SnGeS$_{4}$, ultrathin sheet; PBE+D3(BJ); electron affinity (EA) 5.47 eV
monoclinic HfZrS$_{4}$ (space group C2/m), ultrathin sheet, number of layers: 3; PBE+D3(BJ); electron affinity (EA) 5.34 eV
monoclinic HZO (HfZrO$_{4}$) (space group P2$_{1}$), (100) facet, 5.0 Å thick layer; DFT-PBEsol; electron affinity (EA) 3.86 eV
tetragonal SnGeO$_{4}$ (space group I4$_{1}$md), (110) facet, 4.7 Å thick layer; DFT-PBE; electron affinity (EA) 6.19 eV
Cu2GaBS4 (space group I-4), (100) surface, 5.1 Å film; PBE+D3(BJ); electron affinity (EA) 4.68 eV
tetragonal SrCaPCl (space group P4/mmm), (110) facet, 9.1 Å thick layer; rSCAN; electron affinity (EA) 2.43 eV
rock-salt barium oxide (space group Fm-3m), (001) facet, 16.8 Å thick layer; DFT-PBE; electron affinity (EA) 1.00 eV [experiment: BaO (Fm-3m): electron affinity = 1 eV]
monoclinic SnGeSb$_{2}$Te$_{5}$ (space group Cm), (010) facet, 12.2 Å thick layer; DFT-PBEsol; electron affinity (EA) 4.04 eV